DFT (r2SCAN) run on Hf2VRu (P4/mmm) (remark: not the ground state) finished: formation energy = -0.41 eV per atom
SevenNet-l3i5 (machine-learned potential) run on LaBiGa2O6 (R3) finished: formation energy = -2.08 eV per atom
DFT-PBEsol run on CoNiAg (I4mm) finished: formation energy = 0.24 eV per atom
DFT-PBEsol run on Ba2CaWO6 (I4/m) finished: formation energy = -2.93 eV per atom
DFT (r2SCAN) run on Pb4Zn2SnTe7 (R3m) finished: formation energy = -0.37 eV per atom
hybrid DFT (HSE06) run on In2Ga3AlP2As4 (P1) finished: formation energy = -0.44 eV per atom
rVV10 run on ordered GaSe0.5S0.5 (P1) (remark: doubtful: it relaxed to a cell whose proportions differ from the given one's by over 8%) finished: formation energy = -0.65 eV per atom
r2SCAN+D3(BJ) run on SnMoS4 (R3m) finished: formation energy = -0.57 eV per atom